crystal  symmetry  experiment  method  enthalpy of formation [eV/atom]
α-PbO  P4/nmm  formation enthalpy -219 kJ/mol, or -1.13 eV/atom (α, tetragonal)  r²SCAN+rVV10  -1.27
magnesium vanadium sulfide (MgVS₂)  P4/mmm  -  r²SCAN+rVV10  -1.44
ordered ZrAs₀.₅P₀.₅  P6₃/mmc  -  DFT-r2SCAN  -1.50
sodium tungsten oxide (Na₂W₂O₇)  Pnma  Na2W2O7 (Cmce): formation enthalpy -2401 kJ/mol  DFT-r2SCAN  -2.33
intermetallic CoNi₃Be₅  P3m1  -  DFT-r2SCAN  -0.35
lanthanum palladium silicide (La₂Pd₃Si₅)  Ibam  -  DFT-r2SCAN  -0.87
Al₄CdAs₄S  R3m  -  DFT-r2SCAN  -0.68
SnGe₂O₆  P3̄1m  -  DFT-r2SCAN  -1.81